Computed values

r2SCAN+rVV10 gives the (0001) surface of SrY2Al2Ge2Te3 (R3m) a surface energy σ of 0.15 J m-2.
r2SCAN+rVV10 predicts that a neutral Cd vacancy defect in SnCd6Hg3Li2Te4Se8 (P-4) has a vacancy-induced change in total magnetic moment of 0.00 μ_B.
r2SCAN gives PtPd2Fe2 (P4/m) a maximum magnetic moment on an individual atom of 3.36 μ_B, a magnetic polarization J of 1.26 T, an unsigned degree of spin polarisation at EF of 60 % and an energy of the lowest non-ferromagnetic order relative to the ferromagnetic state of 63 meV per magnetic atom.
r2SCAN gives Zr3TeO8 (P2_1/c) a cell volume per atom of 12.5 Å³ per atom.
r2SCAN gives Mn4BaO8 (I4/m) a maximum magnetic moment on an individual atom of 2.93 μ_B, a magnetic polarization J of 0.00 T, an unsigned degree of spin polarisation at EF of 0.00 % and an energy of the lowest non-ferromagnetic order relative to the ferromagnetic state of -6 meV per magnetic atom.
r2SCAN+rVV10 predicts that BiB2Se4 (P4/nnc) has a K0 of 37 GPa.
HSE06 predicts that TaKTeO6 (P4_1) has a cell volume per atom of 15.0 Å³ per atom.
r2SCAN gives Pd6ThSr (P4/mmm) a total magnetic moment per atom of 0.00 μB per atom.
r2SCAN+rVV10 predicts that NbPo2 (P63/mmc) has a G of 18 GPa and a tensile modulus of 45 GPa.
r2SCAN+rVV10 predicts that Al2In2CuF15 (P-1) has a K0 of 46 GPa.
r2SCAN predicts that VCo3 (Pm-3m) has a calculated Eg of 0.00 eV.
PBEsol predicts that NbScN2 (P6_3/mmc) has a cell volume per atom of 10.6 Å³ per atom.
r2SCAN gives Ag2Sr7O12 (R32) a cell volume per atom of 15.3 Å³ per atom.
r2SCAN predicts that Ca3ZnO4 (I-43m) has a total magnetic moment per atom of 0.00 μB per atom.
r2SCAN gives silver tetrafluoroborate (I-4) a total magnetic moment per atom of 0.00 μB per atom.
PBEsol predicts that Sn2RuTa3C (Fd-3m) has a K0 of 219 GPa.